DFT results

B3LYP-D4/C-PCM with no outer waters run on neutral complex [ZrCl(OH)3(H2O)2] in water, S = 0 state in a distorted octahedral environment finished: length of the O–H bond to the most positive H atom = 0.971 angstrom, zero-point energy = 221.0 kJ mol⁻¹, ligancy of Zr = 6
B3LYP-D4/C-PCM with no outer waters run on [MnF2(OH)(H2O)]⁻ anion in water, distorted tetrahedral, sextet finished: length of the O–H bond to the most positive H atom = 0.971 angstrom, zero-point energy = 98.3 kJ mol⁻¹, ligancy of Mn = 4
B3LYP-D4/C-PCM with no outer waters run on aqueous [Sn(C2H3O2)(OH)5]²⁻, octahedral, singlet, ligand bound by 1 carboxyl O; ligand, in any protonation state: acetate finished: length of the O–H bond to the most positive H atom = 0.969 angstrom, zero-point energy = 299.3 kJ mol⁻¹, ligancy of Sn = 6
B3LYP-D4/C-PCM with no outer waters run on aqueous [NbO(O2)2(OH)]²⁻ ion, roughly pentagonal pyramidal, singlet, ligand bound by 4 O; ligand, in any protonation state: peroxide finished: length of the O–H bond to the most positive H atom = 0.969 angstrom, zero-point energy = 67.9 kJ mol⁻¹, ligancy of Nb = 6
B3LYP-D4/C-PCM with no outer waters run on aqueous [Zn(NCS)(H2O)5]⁺, octahedral, singlet, ligand bound by 1 N; ligand, in any protonation state: thiocyanate finished: length of the O–H bond to the most positive H atom = 0.971 angstrom, zero-point energy = 345.4 kJ mol⁻¹, ligancy of Zn = 6
B3LYP-D4/C-PCM with no outer waters run on [Mn(H2PO4)(H2O)5]⁺ cation in water, octahedral, sextet, ligand bound by 1 phosphoryl O, protonated at phosphoryl O ×2; ligand, in any protonation state: phosphate finished: length of the O–H bond to the most positive H atom = 0.973 angstrom, zero-point energy = 417.9 kJ mol⁻¹, ligancy of Mn = 6
B3LYP-D4/C-PCM with no outer waters run on [In(SO4)(H2O)5]⁺ cation in water, octahedral, singlet, ligand bound by 1 sulfuryl O; ligand, in any protonation state: sulfate finished: length of the O–H bond to the most positive H atom = 0.974 angstrom, zero-point energy = 372.9 kJ mol⁻¹, ligancy of In = 6
B3LYP-D4/C-PCM with no outer waters run on [In(C2H3O2)2(H2O)4]⁺ cation in water, octahedral, singlet, ligand bound by 2 carboxyl O; ligand, in any protonation state: acetate finished: length of the O–H bond to the most positive H atom = 0.973 angstrom, zero-point energy = 527.2 kJ mol⁻¹, ligancy of In = 6